DFT results

crystal	space group	theory	result
Pt4CdInSi	P4/mmm	PBEsol	volume 16.2 Å³/atom
YI₃	Cmcm, #63	r2SCAN+rVV10	calculated least direct gap 2.17 eV
CdAs₂	I4₁22, #98	r2SCAN with spin-orbit coupling	spin splitting at the valence edge in r2SCAN 5 meV; Rashba coefficient of the valence edge in r2SCAN 0.35 eV Å; share of the valence edge's spins on one axis in r2SCAN 95 %; overall share of the valence edge's spins on one axis in r2SCAN 95 %; spin splitting at the conduction edge in r2SCAN 0.000 meV
BaSnBrCl₃	P2₁/m, #11	DD-r2SCANH with spin-orbit coupling	calculated band gap 4.85 eV
anti-K2NiF4-type Ba₄Bi₂O	-	r2SCAN+rVV10	formation energy -1.73 eV/atom
SrPbI	P4/nmm, #129	r2SCAN+rVV10	width of the clear window above the lowest plasmon 0.00 eV; width of the hyperbolic range of photon energy 2.14 eV; chroma C* 46; lightness L* 81; redness a* -4; yellowness b* 46
TlNiO3	P21/c	r2SCAN+U	calculated least direct gap 0.53 eV; calculated band gap with spin-orbit coupling 0.30 eV
delafossite-type CuTaN₂	-	r2SCAN+rVV10 with independent particles and HSE06's gap	electronic permittivity by independent particles 11.21; spread of the onset of absorption between polarisations 0.00 eV; limiting solar efficiency of a film 500 nm thick 24.1 %; absorption coefficient at 589 nm 16.95 per μm